Calculated properties

Crystal & Method & Remark & Activation energy including any defect formation [eV] \\
\hline
lattice diffusion of Zr in Cu & RPBE & the same calculation in r2SCAN missed its lab check & 1.38 \\